- tetragonal Ni2Rh5 [I4/mmm], neutral nickel-on-rhodium antisite (site 1 of 3), Ni-rich limit, 35-atom supercell: optPBE-vdW (remark: doubtful: it includes the strain energy of another functional's geometry) E_form 0.0 eV
- orthorhombic BaClBr [Pnma], neutral barium vacancy, 24-atom host supercell, chemical potentials taken from the elemental phases: r2SCAN+D4 E_form 8.9 eV
- orthorhombic Sn3Ge5 [Pmm2], neutral germanium vacancy (site 1 of 3), Sn-rich limit, 32-atom supercell: DFT-PBEsol E_form 1.7 eV
- orthorhombic Al8Cu3Ru [C222], neutral ruthenium-on-copper antisite (site 1 of 3), 36-atom host supercell, chemical potentials taken from the elemental phases: DFT-PBEsol E_form 0.1 eV